First-principles data

At the ωB97M-V//ωB97X-D3(BJ) level, the gas-phase ligand exchange Ir(EtCp)(chd) + Al(CH3)3 → Ir(CH3)(chd) + Al(EtCp)(CH3)2 (chd: 1,3-cyclohexadiene) (remark: not checked against measurements) shows a relative enthalpy ΔH of the singlet TS in step 2 of 2 at 298 K (separated reactants as zero) of 84.0 kJ mol⁻¹.
At the r2SCAN-D4//ωB97X-D3(BJ) level, the gas-phase ligand exchange Ir(EtCp)(cod) + Al(CH3)3 → Ir(CH3)(cod) + Al(EtCp)(CH3)2 (cod: 1,5-cyclooctadiene) (remark: not checked against measurements) shows a relative enthalpy ΔH of the singlet TS in step 1 of 2 at 298 K (separated reactants as zero) of 81.3 kJ mol⁻¹.
According to ωB97M-V//ωB97X-D3(BJ), the gas-phase ligand exchange BCl3 + Al(N(CH3)2)3 → BCl2N(CH3)2 + Al(N(CH3)2)2Cl (remark: not checked against measurements) has a relative enthalpy ΔH of the singlet TS in step 2 of 2 at 298 K (separated reactants as zero) of -176.6 kJ mol⁻¹.
At the r2SCAN-D4//ωB97X-D3(BJ) level, PtCl₂(CO)₂ + Si₂H₆ → Pt(SiH₃)Cl(CO)₂ + SiH₃Cl (silylation, gas phase) (remark: not checked against measurements; a far lower saddle may exist) shows a relative enthalpy ΔH of the singlet TS in step 2 of 2 at 298 K (separated reactants as zero) of 19.4 kJ mol⁻¹.
According to ωB97M-V//ωB97X-D3(BJ), the gas-phase ligand exchange Nb((CH3)3CN)(N(CH3)2)3 + BH3 → NbH((CH3)3CN)(N(CH3)2)2 + BH2N(CH3)2 (remark: not checked against measurements) has a relative enthalpy ΔH of the singlet TS in step 2 of 2 at 298 K (separated reactants as zero) of -89.6 kJ mol⁻¹.
According to PW6B95-D3(BJ)//ωB97X-D3(BJ), the exchange reaction IrF$_{6}$(g) + SiCl$_{4}$(g) → IrClF$_{5}$(g) + SiCl$_{3}$F(g) (remark: not checked against measurements; strong spin-orbit coupling is left out) has a transition-state enthalpy at 298 K (relative to the separated reactants, quartet path, step 2 of 2) of 80.2 kJ/mol.
According to ωB97M-V//ωB97X-D3(BJ), gas-phase silyl group transfer between NbF$_{5}$ and Si$_{2}$H$_{6}$ producing Nb(SiH$_{3}$)F$_{4}$ and SiH$_{3}$F (remark: not checked against measurements; part of the path wasn't followed, so the barrier may be higher) has a ΔH‡ (298 K, singlet, vs. separated reactants) of 95.3 kJ mol⁻¹.
At the CCSD(T)//ωB97X-D3(BJ) level, the oxidative addition RhCl(PF₃)(g) + SiH₄(g) → RhH(SiH₃)Cl(PF₃)(g) (remark: the same calculation in ωB97M-V missed its lab check on activation energies; its basis overbinds saddles with such heavy atoms, so the barrier is probably too low) shows an enthalpy of the activated complex at 298 K relative to the separated-reactant asymptote (triplet route, elementary step 2 of 2) of 41.3 kJ mol⁻¹.
According to PW6B95-D3(BJ)//ωB97X-D3(BJ), the exchange reaction Rh(CH$_{2}$CHCH$_{2}$)$_{3}$(g) + BH$_{3}$(g) → RhH(CH$_{2}$CHCH$_{2}$)$_{2}$(g) + BH$_{2}$CH$_{2}$CHCH$_{2}$(g) (remark: not checked against measurements; a lower saddle may exist) has a relative enthalpy ΔH of the singlet TS in step 2 of 2 at 298 K (separated reactants as zero) of -20.5 kJ mol⁻¹.
According to r2SCAN-D4//ωB97X-D3(BJ), the exchange reaction BCl$_{3}$(g) + BH$_{3}$(g) → BHCl$_{2}$(g) + BH$_{2}$Cl(g) (remark: not checked against measurements) has a relative enthalpy ΔH of the singlet TS in step 1 of 2 at 298 K (separated reactants as zero) of -14.9 kJ mol⁻¹.
According to r2SCAN-D4//ωB97X-D3(BJ), the gas-phase ligand exchange Ir(Me-amd)(CO)2 + BH3 → IrH(CO)2 + BH2N(C(CH3)(NCH3))(CH3) (Me-amd: N,N'-dimethylacetamidinate) (remark: not checked against measurements) has a relative enthalpy ΔH of the singlet TS in step 1 of 2 at 298 K (separated reactants as zero) of -104.4 kJ mol⁻¹.
At the ωB97M-V//ωB97X-D3(BJ) level, the gas-phase ligand exchange Ga(CH3)3 + TiCl4 → Ga(CH3)2Cl + Ti(CH3)Cl3 (remark: not checked against measurements; a lower saddle may exist) shows a relative enthalpy ΔH of the singlet TS in step 1 of 2 at 298 K (separated reactants as zero) of 6.7 kJ mol⁻¹.